Nb3WS8 [R-3m, #166]; BEEF-vdW (remark: doubtful: the cell and its end members may not have kept one structure); enthalpy of mixing ΔH_mix from the R-3m end members NbS2 and WS2: 6.523 meV atom⁻¹
NbW3S8 [R-3m, #166]; BEEF-vdW (remark: doubtful: the cell and its end members may not have kept one structure); enthalpy of mixing ΔH_mix from the R-3m end members NbS2 and WS2: -10.17 meV atom⁻¹